crystal  case  functional  remark  quadrupole coupling C_Q of ¹⁷O [MHz]
non-crystalline InGaZnO4 formed by cooling at 270 kelvin per picosecond  O atom (bonded to 2 Ga and 1 Zn at 1.81 to 1.97 Å), defect-free, quenched sample 8  r2SCAN with semicore states  such values missed their lab check; a learned potential made the glass  5.07